Simulation summary

Q: What does PBEsol ΔSCF on r2SCAN geometries give for Bi on Ge's site next to S on Ge's site in diamond-cubic Ge [Fd-3m] (at the measured lattice, charge +1, atom: Ge with 1 S at 2.40 Å and 3 Ge at 2.44 to 2.47 Å, 2.4 Å from the defect) (remark: such values missed their lab check; one k-point can split like atoms by about 0.3 eV; less sure, as charge may have moved towards the hole)?
A: The Ge 2p binding energy shift with respect to the pristine bulk is 0.58 eV.